First-principles data

| formula | symmetry | method | ΔHf [eV per atom] |
|---|---|---|---|
| Cs₂NiCl₄ | No. 139 | PBE | -1.44 |
| Ta9B4C7 | R-3m | r2SCAN | -0.69 |
| CuMnVO₄ | No. 63 | r2SCAN+rVV10 | -2.02 |
| CePd2BiSb | P4/nmm | r2SCAN | -0.79 |